Calculations on the reaction Mo(Cp)* → Mo* + (Cp)* on Mo(111) with r2SCAN+rVV10//rev-vdW-DF2 (remark: the same calculation in rev-vdW-DF2 missed its lab check; DFT didn't follow the whole path) yield a barrier height from the adsorbed reactant to the transition state of 1.23 eV.
With optB88-vdW//rev-vdW-DF2, we obtain for the reaction Ru(C2H5)Cp(CO)2* → Ru(C2H5)Cp(CO)* + CO* on Ru(0001) (remark: the same calculation in rev-vdW-DF2 missed its lab check) a barrier height from the adsorbed reactant to the transition state of 0.05 eV and an E_TS − E(gas-phase reactant) of -2.59 eV.